Calculated properties

We ran r2SCAN+rVV10 on the clean Rh(111) surface after uptake of 16.1 F atoms/nm² (0.75 nm² cell) (remark: a rebuilt layer, which a real surface needn't reach; from a provisional projection; r2SCAN+rVV10's magnetism here may be an artefact) and found that its ICOHP_avg before modification (unbroken backbonds to Rh neighbors, lifted surface Rh coordinated to 4 added F) is -1.31 eV and its modified-surface mean ICOHP for the intact backbonds to Rh at a lifted surface Rh atom that binds 4 of the introduced F atoms is -0.94 eV.